Computed values

Q: What does r2SCAN give for Pd8AuP2 (palladium gold phosphide) (C2/m)?
A: The Bader volume averaged over Pd sites is 15.6 Å³, the Bader volume averaged over Au sites is 18.6 Å³ and the Bader volume averaged over P sites is 11.7 Å³.

Task: estimate the r2SCAN result for LiTiCoH6 (lithium titanium cobalt hydride) (F-43m).
Answer: highest nuclear quadrupole resonance frequency of hydrogen 0.047 MHz